Calculated properties

At the PET-OMAD-S (machine-learned potential) level, V_N^× (site 3 of 3) in N6Nb5Zr in P-6m2, #187 (48-atom supercell, referenced to the pure elements) shows a formation energy of 2.39 eV.
At the HSE12 level, a (010) film of Au6Ag5Sn (about 9 Å thick ({11-20} on the underlying hexagonal axes), with Pd for the outermost Ag) shows a work function Φ of 4.88 eV.